Within HSE, ordered RuI1.5Br1.5 (space group Pm) is found to have a calculated least direct gap of 0.91 eV, a calculated band gap with spin-orbit coupling of 0.83 eV and a calculated least direct gap with spin-orbit coupling of 0.89 eV.